DFT results

With rev-vdW-DF2, we obtain for Pt in place of one Mo atom 4.1 Å below the Si-terminated Mo3Si(110) surface (remark: this method missed its lab check on pure metals) a formation energy of substitutional Pt on the Mo site (referenced to the elemental solids) of 1.08 eV.
With r²SCAN-D4//PBE0-D3(BJ), we obtain for the gas-phase reaction Y(NEt2)3 → Y(NHEt)(NEt2)2 + C2H4 (remark: not checked against measurements) a ΔH_rxn at 298 K of 92.2 kJ mol⁻¹.